Calculated properties

Q: What does r2SCAN+rVV10 give for TiO2 rutile with mixed substitutional and interstitial Zn doping (1 Ti-site Zn and 1 Zn_i per 8 f.u.) (lowest arrangement found, stress-free, space group P1, the ideal rutile cell's axes a ≤ b) (remark: not checked against measurements; functionals give different forms of the rutile cell; from finite fields, so perhaps 2-3% low)?
A: The high-frequency dielectric constant along a is 5.76, the electronic dielectric constant ε∞ along b is 5.78 and the optical-frequency dielectric constant for E ∥ c is 6.60.

Task: estimate the DFT-LDA result for Mg-alloyed rock-salt BaO containing 1 Mg in place of Ba per 16 formula units (stress-free, space group R3m, pseudocubic axes a ≤ b ≤ c) (remark: the same calculation in PBEsol on the r2SCAN+rVV10 structure missed its lab check).
Answer: high-frequency dielectric constant along a 4.29, electronic dielectric constant ε∞ along b 4.29 and optical-frequency dielectric constant for E ∥ c 4.29